Relaxed structures from a DFT study of Rh on Ni's site at the 1/2⟨110⟩ edge dislocation in Ni (Fm-3m)

They can include metastable forms and reference structures, such as a clean host or a free molecule. Learned potentials proposed many of the starting structures, and made any amorphous part.

The defect in the dipole's cell (Ni743Rh, net moment 478.7 μB), relaxed in RPBE with the first 504 atoms held:
744
Lattice="39.1815 0 0 0.065 24.6281 2.177 0 0 8.7077" pbc="T T T"
Ni 5.108 1.244 0.644
Ni 7.734 1.296 0.631
Ni 10.379 1.299 0.629
Ni 13.014 1.258 0.639
Ni 28.683 6.847 0.636
Ni 23.668 6.92 0.636
Ni 26.174 6.865 0.636
Ni 31.193 6.863 0.636
Ni 33.701 6.915 0.635
Ni 21.172 7.009 0.636
Ni 36.202 7.001 0.634
Ni 18.698 7.128 0.649
Ni 38.684 7.111 0.64
Ni 36.464 0.9 0.699
Ni 39.068 1.021 0.682
Ni 2.495 1.144 0.663
Ni 15.633 1.165 0.658
Ni 1.95 7.242 0.672
Ni 16.267 7.271 0.694
Ni 4.35 7.377 0.751
Ni 13.881 7.39 0.792
Ni 6.726 7.414 0.866
Ni 9.112 7.386 0.933
Ni 11.504 7.396 0.901
Ni 17.029 3.124 1.344
Ni 3.725 3.226 1.322
Ni 14.4 3.247 1.309
Ni 6.372 3.305 1.284
Ni 9.052 3.316 1.261
Ni 11.738 3.307 1.273
Ni 32.53 2.794 1.404
Ni 35.106 2.874 1.392
Ni 19.637 2.994 1.37
Ni 37.691 2.981 1.375
Ni 1.107 3.103 1.352
Ni 24.971 8.947 1.364
Ni 27.45 8.913 1.356
Ni 29.931 8.911 1.356
Ni 32.411 8.943 1.363
Ni 22.498 9.021 1.375
Ni 34.887 9.013 1.372
Ni 20.04 9.131 1.393
Ni 37.35 9.117 1.386
Ni 0.614 9.246 1.412
Ni 17.6 9.268 1.424
Ni 3.046 9.382 1.454
Ni 15.171 9.404 1.471
Ni 5.475 9.473 1.51
Ni 12.743 9.474 1.529
Ni 37.196 15.342 1.452
Ni 0.458 15.472 1.48
Ni 2.919 15.581 1.495
Ni 15.308 15.595 1.495
Ni 5.393 15.655 1.505
Ni 7.874 15.692 1.512
Ni 10.355 15.694 1.513
Ni 12.835 15.663 1.506
Ni 7.901 9.487 1.557
Ni 10.321 9.48 1.565
Ni 7.706 5.32 1.839
Ni 10.4 5.315 1.826
Ni 4.979 5.29 1.928
Ni 13.115 5.297 1.888
Ni 18.449 5.08 2.047
Ni 2.304 5.186 2.016
Ni 15.824 5.208 1.991
Ni 26.131 4.813 2.101
Ni 28.675 4.793 2.104
Ni 31.219 4.811 2.102
Ni 23.583 4.872 2.093
Ni 33.765 4.868 2.095
Ni 21.026 4.964 2.076
Ni 36.318 4.956 2.081
Ni 38.884 5.065 2.058
Ni 33.618 11.035 2.101
Ni 36.073 11.129 2.122
Ni 38.519 11.255 2.146
Ni 6.521 23.87 2.143
Ni 9.123 23.899 2.14
Ni 11.729 23.88 2.143
Ni 18.88 11.273 2.152
Ni 1.777 11.389 2.175
Ni 16.441 11.41 2.183
Ni 4.22 11.498 2.208
Ni 13.998 11.509 2.219
Ni 6.668 11.551 2.242
Ni 38.304 17.478 2.225
Ni 1.602 17.592 2.234
Ni 4.101 17.68 2.233
Ni 6.608 17.737 2.232
Ni 11.627 17.743 2.233
Ni 14.134 17.693 2.233
Ni 9.118 17.758 2.233
Ni 35.293 23.446 2.207
Ni 37.903 23.568 2.189
Ni 1.325 23.69 2.171
Ni 16.931 23.709 2.169
Ni 3.924 23.797 2.155
Ni 14.329 23.814 2.152
Ni 9.111 11.559 2.261
Ni 11.552 11.55 2.251
Ni 1.19 1.083 2.85
Ni 16.941 1.103 2.846
Ni 3.801 1.199 2.83
Ni 14.324 1.217 2.825
Ni 6.419 1.277 2.813
Ni 9.055 1.302 2.806
Ni 11.7 1.285 2.81
Ni 29.938 6.85 2.813
Ni 24.92 6.888 2.813
Ni 27.428 6.852 2.813
Ni 32.447 6.885 2.813
Ni 22.418 6.961 2.812
Ni 34.953 6.954 2.812
Ni 19.931 7.065 2.817
Ni 37.446 7.053 2.812
Ni 0.732 7.174 2.829
Ni 17.476 7.196 2.843
Ni 34.812 13.142 2.85
Ni 35.164 0.845 2.885
Ni 37.765 0.959 2.868
Ni 3.156 7.313 2.882
Ni 15.07 7.342 2.914
Ni 37.253 13.266 2.881
Ni 0.512 13.399 2.909
Ni 17.709 13.417 2.911
Ni 2.961 13.516 2.931
Ni 15.26 13.531 2.935
Ni 5.305 19.762 2.947
Ni 7.85 19.805 2.942
Ni 10.393 19.809 2.942
Ni 12.938 19.773 2.947
Ni 5.539 7.412 2.986
Ni 12.693 7.405 3.028
Ni 5.42 13.593 2.951
Ni 7.882 13.627 2.967
Ni 10.342 13.628 2.97
Ni 12.802 13.6 2.956
Ni 36.792 19.465 3.01
Ni 0.195 19.583 2.977
Ni 2.755 19.685 2.958
Ni 15.489 19.701 2.958
Ni 7.917 7.398 3.088
Ni 10.31 7.385 3.107
Ni 7.709 3.316 3.446
Ni 10.396 3.313 3.439
Ni 38.988 3.041 3.541
Ni 18.335 3.058 3.535
Ni 2.413 3.166 3.515
Ni 15.718 3.189 3.505
Ni 5.044 3.275 3.48
Ni 13.074 3.287 3.467
Ni 26.21 8.926 3.536
Ni 28.69 8.908 3.532
Ni 31.171 8.923 3.536
Ni 23.733 8.979 3.546
Ni 33.65 8.973 3.544
Ni 33.817 2.83 3.576
Ni 36.397 2.925 3.561
Ni 21.267 9.072 3.56
Ni 36.121 9.061 3.555
Ni 18.818 9.197 3.583
Ni 38.576 9.179 3.574
Ni 1.832 9.315 3.608
Ni 16.385 9.34 3.623
Ni 35.98 15.273 3.609
Ni 38.416 15.409 3.645
Ni 3.975 21.765 3.647
Ni 6.55 21.832 3.638
Ni 11.697 21.841 3.638
Ni 14.274 21.78 3.647
Ni 9.123 21.859 3.636
Ni 4.26 9.437 3.658
Ni 13.957 9.45 3.677
Ni 6.689 9.487 3.714
Ni 9.111 9.482 3.743
Ni 11.531 9.481 3.729
Ni 1.686 15.53 3.666
Ni 16.54 15.546 3.665
Ni 4.155 15.623 3.677
Ni 14.072 15.634 3.678
Ni 6.633 15.678 3.686
Ni 9.115 15.697 3.69
Ni 11.595 15.683 3.687
Ni 37.983 21.548 3.684
Ni 1.394 21.666 3.663
Ni 9.055 5.318 4.001
Ni 11.751 5.312 4.023
Ni 6.346 5.315 4.052
Ni 14.48 5.262 4.12
Ni 19.742 5.019 4.241
Ni 37.598 5.008 4.248
Ni 0.997 5.125 4.218
Ni 17.145 5.144 4.201
Ni 3.63 5.245 4.156
Ni 24.858 4.838 4.275
Ni 27.404 4.798 4.28
Ni 29.947 4.797 4.28
Ni 32.491 4.835 4.277
Ni 22.306 4.915 4.263
Ni 35.04 4.909 4.266
Ni 32.387 11.005 4.269
Ni 34.847 11.077 4.288
Ni 37.297 11.19 4.31
Ni 0.557 11.322 4.337
Ni 17.661 11.343 4.344
Ni 2.625 23.747 4.339
Ni 5.222 23.839 4.325
Ni 15.63 23.765 4.337
Ni 7.821 23.89 4.318
Ni 10.426 23.895 4.318
Ni 13.029 23.852 4.323
Ni 2.998 11.449 4.368
Ni 5.444 11.532 4.402
Ni 12.774 11.536 4.413
Ni 15.22 11.467 4.377
Ni 7.89 11.559 4.431
Ni 10.331 11.557 4.436
Ni 37.078 17.414 4.389
Ni 0.359 17.538 4.409
Ni 2.849 17.64 4.411
Ni 5.354 17.713 4.409
Ni 12.881 17.723 4.41
Ni 15.385 17.654 4.41
Ni 7.863 17.752 4.409
Ni 10.373 17.755 4.41
Ni 36.598 23.506 4.375
Ni 39.206 23.63 4.357
Ni 39.068 1.021 5.036
Ni 2.495 1.144 5.017
Ni 5.109 1.244 4.998
Ni 15.633 1.165 5.012
Ni 7.734 1.296 4.985
Ni 10.379 1.299 4.983
Ni 13.014 1.258 4.993
Ni 28.683 6.847 4.99
Ni 23.668 6.92 4.989
Ni 26.174 6.865 4.99
Ni 31.193 6.863 4.99
Ni 33.701 6.915 4.989
Ni 21.172 7.009 4.99
Ni 36.202 7.001 4.988
Ni 18.698 7.128 5.003
Ni 38.684 7.111 4.994
Ni 1.95 7.242 5.026
Ni 16.267 7.271 5.048
Ni 36.033 13.2 5.043
Ni 36.464 0.9 5.053
Ni 4.35 7.376 5.105
Ni 13.881 7.39 5.146
Ni 38.473 13.333 5.073
Ni 1.735 13.461 5.097
Ni 16.486 13.479 5.1
Ni 4.189 13.56 5.118
Ni 6.651 13.615 5.137
Ni 9.112 13.63 5.148
Ni 11.572 13.618 5.142
Ni 14.032 13.571 5.123
Ni 1.477 19.636 5.143
Ni 4.031 19.727 5.128
Ni 14.212 19.741 5.128
Ni 6.578 19.788 5.12
Ni 9.122 19.812 5.119
Ni 11.665 19.796 5.121
Ni 6.726 7.414 5.22
Ni 38.089 19.525 5.168
Ni 9.112 7.386 5.287
Ni 11.504 7.395 5.255
Ni 6.372 3.305 5.638
Ni 9.051 3.316 5.615
Ni 11.738 3.307 5.626
Ni 35.106 2.874 5.746
Ni 19.637 2.994 5.724
Ni 37.691 2.981 5.728
Ni 1.107 3.103 5.706
Ni 17.029 3.124 5.698
Ni 3.725 3.226 5.675
Ni 14.4 3.247 5.663
Ni 24.971 8.947 5.717
Ni 27.45 8.913 5.71
Ni 29.931 8.911 5.71
Ni 32.411 8.943 5.716
Ni 22.498 9.021 5.729
Ni 34.887 9.013 5.726
Ni 20.04 9.131 5.746
Ni 37.35 9.117 5.739
Ni 32.53 2.794 5.758
Ni 0.614 9.246 5.765
Ni 17.6 9.268 5.778
Ni 3.046 9.382 5.808
Ni 15.171 9.404 5.825
Ni 37.196 15.342 5.806
Ni 0.458 15.472 5.834
Ni 2.919 15.581 5.849
Ni 15.308 15.595 5.849
Ni 0.1 21.609 5.85
Ni 2.686 21.719 5.832
Ni 15.564 21.736 5.831
Ni 5.263 21.803 5.819
Ni 12.985 21.815 5.818
Ni 7.837 21.851 5.813
Ni 10.41 21.855 5.814
Ni 5.475 9.473 5.864
Ni 7.901 9.487 5.911
Ni 10.321 9.48 5.919
Ni 12.743 9.474 5.883
Ni 5.393 15.655 5.858
Ni 7.874 15.692 5.866
Ni 10.355 15.694 5.867
Ni 12.835 15.663 5.86
Ni 36.681 21.485 5.874
Ni 7.706 5.32 6.193
Ni 10.4 5.315 6.18
Ni 13.115 5.297 6.241
Ni 15.824 5.208 6.345
Ni 4.98 5.29 6.282
Ni 23.583 4.872 6.447
Ni 33.765 4.868 6.449
Ni 21.026 4.964 6.43
Ni 36.318 4.956 6.435
Ni 18.449 5.08 6.401
Ni 38.884 5.065 6.412
Ni 2.304 5.186 6.37
Ni 26.131 4.813 6.455
Ni 28.675 4.793 6.458
Ni 31.219 4.811 6.456
Ni 33.618 11.035 6.455
Ni 36.073 11.129 6.476
Ni 18.88 11.273 6.506
Ni 38.519 11.255 6.5
Ni 1.777 11.389 6.529
Ni 16.441 11.41 6.537
Ni 37.903 23.568 6.542
Ni 1.325 23.69 6.525
Ni 16.931 23.709 6.523
Ni 3.924 23.797 6.508
Ni 14.329 23.814 6.506
Ni 6.521 23.87 6.497
Ni 9.123 23.899 6.494
Ni 11.729 23.88 6.496
Ni 4.22 11.498 6.562
Ni 13.998 11.509 6.572
Ni 6.668 11.551 6.596
Ni 9.111 11.559 6.614
Ni 11.552 11.55 6.605
Ni 38.304 17.478 6.579
Ni 1.602 17.592 6.588
Ni 4.101 17.68 6.587
Ni 6.608 17.737 6.586
Ni 11.627 17.743 6.587
Ni 14.134 17.693 6.587
Ni 9.118 17.758 6.587
Ni 35.293 23.446 6.561
Ni 35.164 0.845 7.239
Ni 37.765 0.959 7.222
Ni 1.19 1.083 7.204
Ni 16.941 1.103 7.2
Ni 3.801 1.199 7.184
Ni 14.324 1.217 7.179
Ni 6.419 1.277 7.167
Ni 9.056 1.302 7.16
Ni 11.699 1.285 7.164
Ni 29.938 6.85 7.167
Ni 24.92 6.888 7.167
Ni 27.428 6.852 7.167
Ni 32.447 6.885 7.167
Ni 22.418 6.961 7.166
Ni 34.953 6.954 7.166
Ni 19.931 7.065 7.171
Ni 37.446 7.053 7.167
Ni 0.732 7.174 7.183
Ni 17.476 7.196 7.197
Ni 3.156 7.313 7.236
Ni 34.812 13.142 7.204
Ni 37.253 13.266 7.235
Ni 15.07 7.342 7.268
Ni 5.539 7.412 7.34
Ni 0.512 13.399 7.263
Ni 17.709 13.417 7.265
Ni 2.961 13.516 7.285
Ni 15.26 13.531 7.289
Ni 5.42 13.593 7.305
Ni 7.882 13.627 7.321
Ni 10.342 13.628 7.324
Ni 12.802 13.6 7.31
Ni 0.195 19.583 7.331
Ni 2.755 19.685 7.312
Ni 15.489 19.701 7.312
Ni 5.305 19.762 7.3
Ni 7.85 19.805 7.296
Ni 10.393 19.809 7.296
Ni 12.938 19.773 7.301
Ni 7.917 7.398 7.442
Ni 12.694 7.405 7.382
Ni 36.792 19.465 7.364
Ni 10.31 7.385 7.461
Ni 5.044 3.275 7.834
Ni 7.709 3.316 7.8
Ni 10.396 3.314 7.793
Ni 13.074 3.287 7.821
Ni 33.817 2.83 7.93
Ni 36.397 2.925 7.915
Ni 38.988 3.041 7.895
Ni 18.335 3.058 7.889
Ni 2.413 3.167 7.869
Ni 15.718 3.19 7.859
Ni 26.21 8.926 7.89
Ni 28.69 8.908 7.886
Ni 31.171 8.923 7.89
Ni 23.733 8.979 7.9
Ni 33.65 8.973 7.898
Ni 21.267 9.072 7.914
Ni 36.121 9.061 7.909
Ni 18.818 9.197 7.937
Ni 38.576 9.179 7.928
Ni 1.832 9.315 7.962
Ni 16.385 9.34 7.977
Ni 4.26 9.437 8.012
Ni 13.957 9.45 8.031
Ni 35.98 15.273 7.963
Ni 38.416 15.409 7.999
Ni 1.686 15.53 8.02
Ni 16.54 15.546 8.019
Ni 4.155 15.623 8.031
Ni 14.072 15.634 8.032
Ni 6.633 15.678 8.04
Ni 9.115 15.697 8.045
Ni 11.595 15.683 8.042
Ni 37.984 21.548 8.038
Ni 1.394 21.666 8.017
Ni 3.975 21.765 8.001
Ni 6.55 21.832 7.992
Ni 11.697 21.841 7.992
Ni 14.274 21.78 8.001
Ni 9.123 21.859 7.99
Ni 6.689 9.487 8.068
Ni 9.111 9.482 8.098
Ni 11.531 9.481 8.083
Ni 6.346 5.315 8.406
Ni 9.054 5.318 8.355
Ni 11.751 5.312 8.377
Ni 3.63 5.245 8.51
Ni 14.48 5.262 8.474
Ni 24.858 4.838 8.629
Ni 27.404 4.798 8.634
Ni 29.947 4.797 8.635
Ni 32.491 4.835 8.631
Ni 22.306 4.915 8.617
Ni 35.04 4.909 8.62
Ni 19.742 5.019 8.595
Ni 37.598 5.008 8.602
Ni 0.997 5.125 8.572
Ni 17.145 5.144 8.556
Ni 32.387 11.005 8.623
Ni 34.847 11.077 8.642
Ni 37.297 11.19 8.664
Ni 0.557 11.322 8.691
Ni 17.661 11.343 8.698
Ni 2.998 11.449 8.722
Ni 15.22 11.467 8.731
Ni 37.078 17.414 8.743
Ni 36.598 23.506 8.729
Ni 39.206 23.63 8.711
Ni 2.625 23.747 8.694
Ni 5.222 23.839 8.679
Ni 15.63 23.765 8.691
Ni 7.821 23.89 8.672
Ni 10.426 23.895 8.672
Ni 13.029 23.852 8.677
Ni 5.444 11.532 8.757
Ni 12.774 11.536 8.767
Ni 7.89 11.559 8.785
Ni 10.331 11.557 8.79
Ni 0.359 17.538 8.763
Ni 2.85 17.64 8.765
Ni 5.354 17.713 8.763
Ni 12.881 17.723 8.764
Ni 15.385 17.654 8.764
Ni 7.863 17.752 8.763
Ni 10.373 17.755 8.764
Ni 36.033 13.2 9.397
Ni 38.473 13.333 9.427
Ni 1.735 13.461 9.452
Ni 16.486 13.479 9.454
Ni 4.189 13.56 9.472
Ni 6.651 13.615 9.491
Ni 9.112 13.63 9.502
Ni 11.572 13.618 9.496
Ni 14.032 13.571 9.477
Ni 38.089 19.525 9.522
Ni 1.477 19.636 9.497
Ni 4.031 19.727 9.482
Ni 14.212 19.741 9.482
Ni 6.578 19.788 9.475
Ni 9.121 19.812 9.473
Ni 11.665 19.796 9.475
Ni 36.681 21.485 10.228
Ni 0.1 21.609 10.204
Ni 2.686 21.719 10.186
Ni 15.564 21.736 10.185
Ni 5.263 21.803 10.173
Ni 12.985 21.815 10.173
Ni 7.837 21.851 10.168
Ni 10.41 21.855 10.168
Ni 26.06 0.734 0.722
Ni 28.666 0.707 0.726
Ni 31.268 0.729 0.724
Ni 23.458 0.806 0.713
Ni 33.866 0.797 0.715
Ni 20.856 0.913 0.697
Ni 18.247 1.039 0.679
Ni 24.807 2.798 1.401
Ni 27.382 2.753 1.407
Ni 29.956 2.752 1.408
Ni 22.226 2.883 1.389
Ni 25.067 15.121 1.351
Ni 32.338 15.126 1.351
Ni 22.641 15.216 1.409
Ni 34.766 15.208 1.408
Ni 20.212 15.356 1.452
Ni 17.769 15.489 1.479
Ni 28.708 17.215 1.934
Ni 26.326 17.153 1.964
Ni 31.094 17.192 1.99
Ni 23.774 11.039 2.104
Ni 26.235 10.986 2.084
Ni 28.696 10.971 2.075
Ni 31.157 10.986 2.083
Ni 21.321 11.14 2.126
Ni 23.947 17.224 2.102
Ni 33.469 17.217 2.103
Ni 35.863 17.345 2.189
Ni 21.551 17.357 2.188
Ni 19.11 17.494 2.224
Ni 16.632 17.607 2.233
Ni 27.406 23.311 2.234
Ni 30.05 23.307 2.235
Ni 24.768 23.361 2.222
Ni 32.679 23.352 2.226
Ni 22.15 23.46 2.205
Ni 19.536 23.585 2.188
Ni 27.48 13.04 2.79
Ni 29.921 13.043 2.789
Ni 25.033 13.065 2.817
Ni 32.366 13.066 2.815
Ni 27.362 0.714 2.901
Ni 29.972 0.718 2.905
Ni 24.758 0.764 2.895
Ni 32.569 0.758 2.898
Ni 22.154 0.86 2.884
Ni 19.552 0.975 2.865
Ni 22.587 13.148 2.851
Ni 20.149 13.28 2.884
Ni 20.629 19.479 3.011
Ni 18.046 19.599 2.977
Ni 34.153 19.348 3.077
Ni 23.272 19.362 3.078
Rh 26.022 19.285 3.196
Ni 28.736 19.29 3.218
Ni 31.435 19.288 3.179
Ni 26.283 15.104 3.504
Ni 28.703 15.12 3.479
Ni 31.123 15.116 3.502
Ni 28.669 2.747 3.585
Ni 23.518 2.837 3.573
Ni 26.095 2.77 3.582
Ni 31.243 2.769 3.584
Ni 20.932 2.937 3.558
Ni 23.852 15.154 3.557
Ni 33.551 15.157 3.557
Ni 21.426 15.284 3.609
Ni 18.992 15.425 3.645
Ni 32.742 21.321 3.746
Ni 22.056 21.439 3.711
Ni 35.374 21.423 3.711
Ni 19.447 21.565 3.684
Ni 16.855 21.684 3.663
Ni 27.408 21.317 3.787
Ni 30.076 21.293 3.776
Ni 24.676 21.354 3.751
Ni 27.507 17.209 4.127
Ni 29.901 17.208 4.127
Ni 25.118 17.154 4.237
Ni 32.28 17.189 4.222
Ni 25.004 11.007 4.271
Ni 27.465 10.976 4.255
Ni 29.925 10.976 4.254
Ni 22.546 11.085 4.292
Ni 20.099 11.204 4.315
Ni 22.747 17.282 4.328
Ni 34.66 17.274 4.33
Ni 20.334 17.428 4.388
Ni 17.874 17.554 4.407
Ni 26.084 23.331 4.408
Ni 28.739 23.315 4.418
Ni 31.369 23.325 4.41
Ni 23.451 23.414 4.396
Ni 33.987 23.394 4.394
Ni 20.841 23.522 4.374
Ni 18.232 23.648 4.355
Ni 18.247 1.039 5.033
Ni 26.257 13.049 4.979
Ni 28.699 13.044 4.963
Ni 23.81 13.099 5.012
Ni 31.142 13.05 4.977
Ni 33.589 13.097 5.01
Ni 21.368 13.211 5.045
Ni 26.06 0.732 5.074
Ni 28.664 0.705 5.079
Ni 31.27 0.731 5.08
Ni 23.459 0.804 5.066
Ni 33.867 0.797 5.069
Ni 20.855 0.913 5.052
Ni 18.93 13.35 5.075
Ni 16.765 19.653 5.143
Ni 21.939 19.416 5.214
Ni 35.481 19.404 5.214
Ni 19.334 19.541 5.168
Ni 24.606 19.305 5.334
Ni 32.797 19.307 5.306
Ni 27.411 19.29 5.419
Ni 30.083 19.286 5.384
Ni 22.227 2.882 5.743
Ni 25.068 15.119 5.712
Ni 27.493 15.118 5.664
Ni 29.913 15.117 5.662
Ni 32.337 15.126 5.705
Ni 24.807 2.797 5.755
Ni 27.382 2.752 5.761
Ni 29.955 2.751 5.762
Ni 22.64 15.215 5.761
Ni 34.766 15.208 5.762
Ni 20.211 15.356 5.806
Ni 17.769 15.489 5.833
Ni 18.15 21.626 5.85
Ni 26.034 21.294 5.936
Ni 31.415 21.298 5.941
Ni 23.368 21.378 5.908
Ni 34.061 21.366 5.905
Ni 20.749 21.501 5.874
Ni 28.741 21.297 5.964
Ni 26.316 17.198 6.34
Ni 28.708 17.216 6.289
Ni 31.094 17.192 6.344
Ni 26.234 10.987 6.439
Ni 28.695 10.973 6.429
Ni 31.157 10.985 6.437
Ni 23.774 11.04 6.458
Ni 21.322 11.14 6.48
Ni 23.937 17.215 6.46
Ni 33.468 17.216 6.457
Ni 35.863 17.345 6.543
Ni 21.547 17.356 6.542
Ni 19.536 23.585 6.542
Ni 19.109 17.494 6.578
Ni 16.632 17.608 6.587
Ni 27.402 23.306 6.585
Ni 30.055 23.312 6.592
Ni 24.77 23.356 6.575
Ni 32.68 23.353 6.58
Ni 22.148 23.46 6.561
Ni 27.479 13.044 7.144
Ni 29.921 13.043 7.142
Ni 24.759 0.762 7.248
Ni 22.158 0.855 7.235
Ni 19.552 0.975 7.219
Ni 22.588 13.15 7.206
Ni 25.034 13.066 7.173
Ni 32.366 13.066 7.169
Ni 20.149 13.28 7.238
Ni 27.361 0.712 7.255
Ni 29.967 0.711 7.256
Ni 32.568 0.758 7.252
Ni 18.047 19.599 7.331
Ni 34.151 19.347 7.431
Ni 23.264 19.355 7.436
Ni 20.631 19.479 7.365
Ni 26.011 19.292 7.538
Ni 31.433 19.288 7.533
Ni 28.744 19.286 7.575
Ni 28.705 15.116 7.833
Ni 28.669 2.746 7.939
Ni 23.518 2.836 7.927
Ni 26.095 2.77 7.936
Ni 31.242 2.767 7.938
Ni 20.933 2.936 7.911
Ni 26.283 15.116 7.858
Ni 31.125 15.115 7.856
Ni 23.854 15.159 7.913
Ni 33.552 15.156 7.911
Ni 21.427 15.285 7.963
Ni 18.992 15.425 7.999
Ni 19.448 21.565 8.038
Ni 16.855 21.684 8.017
Ni 24.699 21.328 8.093
Ni 27.381 21.288 8.122
Ni 30.077 21.291 8.132
Ni 32.742 21.321 8.1
Ni 22.058 21.436 8.065
Ni 35.374 21.423 8.065
Ni 27.514 17.205 8.47
Ni 29.904 17.207 8.481
Ni 25.004 11.007 8.625
Ni 27.465 10.976 8.608
Ni 29.926 10.974 8.607
Ni 22.546 11.084 8.645
Ni 25.131 17.193 8.567
Ni 32.281 17.189 8.576
Ni 20.099 11.204 8.669
Ni 22.752 17.283 8.684
Ni 34.661 17.274 8.684
Ni 20.335 17.428 8.742
Ni 23.46 23.402 8.744
Ni 33.987 23.394 8.748
Ni 20.842 23.521 8.728
Ni 18.232 23.648 8.709
Ni 17.874 17.554 8.761
Ni 26.085 23.328 8.755
Ni 28.726 23.301 8.765
Ni 31.369 23.324 8.765
Ni 26.257 13.048 9.331
Ni 28.702 13.037 9.315
Ni 31.143 13.05 9.33
Ni 23.809 13.099 9.366
Ni 33.589 13.097 9.364
Ni 21.368 13.212 9.399
Ni 18.93 13.35 9.429
Ni 19.335 19.541 9.523
Ni 16.765 19.653 9.497
Ni 24.617 19.317 9.638
Ni 21.94 19.416 9.573
Ni 35.481 19.403 9.567
Ni 27.39 19.284 9.711
Ni 30.082 19.284 9.742
Ni 32.797 19.307 9.661
Ni 27.499 15.103 10.013
Ni 29.914 15.115 10.016
Ni 20.75 21.501 10.228
Ni 18.149 21.626 10.204
Ni 26.034 21.311 10.282
Ni 28.73 21.288 10.306
Ni 31.413 21.297 10.295
Ni 23.37 21.379 10.254
Ni 34.061 21.366 10.258
